Calculated properties

Crystal, Symmetry, System, Theory, Electronic density of states near the Fermi level (within about 0.4 eV) [states/eV per atom]
Ti2C, P-3m1, "neutral C vacancy, 27-atom cell", r²SCAN+rVV10, 0.839
Ti4Nb3VN8, Cm, -, DFT (LDA), 0.456
Sr3PtGa3Ge2, P31m, -, SOGGA, 0.418
ZrTa2MoSiGe, C2, -, AM05, 0.695